Crystal; Symmetry; Case; Functional; Remark; ²⁷Al isotropic hyperfine coupling constant [MHz]; b(²⁷Al) = (A_∥ − A_iso)/2 [MHz]
corundum (aluminum oxide); -; F_O–N_O, charge -1, spin 1/2, about C1 symmetry, nucleus: Al with 5 O at 1.87 to 2.11 Å, with the most spin; PBEsol on HSE06 geometries; "this charge is never the stable one; the isotropic part lacks core polarization"; 1263; 24.5
wurtzite aluminum nitride; P6_3mc; Mg_Al–O_N, charge +1, spin 1/2, about Cs symmetry, nucleus: Al with 4 N at 1.87 to 1.91 Å, 1.91 Å from the atom with the most spin; PBEsol on HSE06 geometries; the isotropic part lacks core polarization; -13.4; 0.80
hexagonal La2O3; P-3m1; Al on La's site next to Al on La's site, charge +1, spin 1/2, about C1 symmetry, nucleus: Al with 4 O at 1.77 to 1.86 Å and 1 Al at 2.65 Å, part of the defect, 5.96 Å from the atom with the most spin; HSE06; the isotropic part lacks core polarization; -0.03; 0.09
low quartz (silicon dioxide); -; Al_Si–Li_i, charge +1, spin 1/2, about C1 symmetry, nucleus: Al with 4 O at 1.67 to 1.82 Å and 1 Li at 2.58 Å, part of the defect, 1.82 Å from the atom with the most spin; HSE06; "HSE06, which gave the structure, may spread the hole too far; the isotropic part lacks core polarization"; -23.9; 1.23
h-boron nitride; P6_3/mmc; point defect Al_B, at the measured lattice, charge -1, spin 1/2, about Cs symmetry, nucleus: Al with 3 N at 1.78 to 1.79 Å, part of the defect, 2.42 Å from the atom with the most spin; r2SCAN on HSE06 geometries; "this charge is never the stable one; the isotropic part lacks core polarization"; 382; 28.2